Simulation summary

Crystal	Space group	System	Theory	Remark	Voronoi spin population of the atom [electrons]
4H-SiC	P63mc	Ti on Si's site next to interstitial H, 4H polytype, charge 0, spin 1/2, on the quasi-cubic site of Si, about Cs symmetry, nucleus: Ti with 1 H at 1.78 Å and 5 C at 1.98 to 2.55 Å, part of the defect and with the most spin	DD-PBE0 on HSE06 geometries	this charge is never the stable one	0.719
HfO2	Pca21	complex formed by Sc on the Hf site and Si on the Hf site, charge 0, spin 1/2, about C1 symmetry, nucleus: Hf with 7 O at 2.01 to 2.65 Å, 2.65 Å from the atom with the most spin, mean of 2 alike	DD-PBE0 on HSE06 geometries	a lower, rearranged state exists; the electron may be partly the host's own	-0.002